Sb4 cluster adsorbed on monolayer MoSe$_2$, putative global minimum, unreacted with the surface
functional: r2SCAN+rVV10
remark: this method missed its lab check
average adatom–adatom binding energy per atom of the cluster, isolated-adatom reference (positive = attractive): 2.15 eV
E$_{detach}$ (one atom to an isolated adatom): 3.55 eV
binding energy per atom relative to free atoms (positive = bound): 2.41 eV
energy cost of dividing into two surface-bound clusters with 2 and 2 atoms: 3.28 eV

4-atom Nb cluster on bare Ta-terminated θ-TaN(0001), putative global minimum, unreacted with the surface
functional: GGA-PBEsol
remark: the same calculation in r2SCAN+rVV10 missed its lab check
average adatom–adatom binding energy per atom of the cluster, isolated-adatom reference (positive = attractive): 0.70 eV
E$_{detach}$ (one atom to an isolated adatom): 0.98 eV
excess energy per atom relative to the bulk metal: 0.40 eV
energy cost of dividing into two surface-bound clusters with 2 and 2 atoms: 0.49 eV

adsorbed antimony cluster of 2 atoms on clean TaC(100), putative global minimum, unreacted with the surface
functional: RPBE
remark: the same calculation in r2SCAN+rVV10 missed its lab check; the flat form may be barely stable, or a saddle
average adatom–adatom binding energy per atom of the cluster, isolated-adatom reference (positive = attractive): -0.40 eV
E$_{detach}$ (one atom to an isolated adatom): -0.79 eV
binding energy per atom relative to free atoms (positive = bound): 2.22 eV

Mn5 cluster adsorbed on monolayer MoTe$_2$, putative global minimum, unreacted with the surface
functional: rev-vdW-DF2
remark: the same calculation in r2SCAN+rVV10 missed its lab check; an atom lies within the surface; includes the cost of raising sunken adatoms to the surface; rests on an intact structure that is metastable against reacting with the surface; the program warned about an electronic state; a cluster changed between flat and heaped in this method; its magnetic state differs between methods; the flat form isn't level
average adatom–adatom binding energy per atom of the cluster, isolated-adatom reference (positive = attractive): -0.99 eV
E$_{detach}$ (one atom to an isolated adatom): -0.07 eV

a 2-atom Mn cluster on monolayer MoS2, lowest form found, unreacted with the surface
functional: GGA-PBEsol
remark: the same calculation in r2SCAN+rVV10 missed its lab check; rests on an intact structure that is metastable against reacting with the surface
average adatom–adatom binding energy per atom of the cluster, isolated-adatom reference (positive = attractive): 0.39 eV
E$_{detach}$ (one atom to an isolated adatom): 0.78 eV